Calculated properties

compound, system, functional, shortest distance from the molecule's C to the surface's Ru [Å], height of the precursor's Hf above the undisturbed layer's top heavy atom [Å], net Bader charge of the adsorbed molecule [e]
bare Ru(0001), "(cyclopentadienyl)tris(dimethylamido)hafnium adsorbed on a full inhibitor layer of pyridine (bound by pyridine → pyridine*; 2.5 per nm²), less one molecule per cell,, 1.57 nm² cell", r2SCAN+rVV10, 2.18, 2.1, -0.33